Calculated properties

r2SCAN+U predicts that Ni₂CaO₄ [I4₁/amd] has a local magnetic moment on Ni of 1.01 Bohr magnetons and a local magnetic moment on O of -0.03 Bohr magnetons.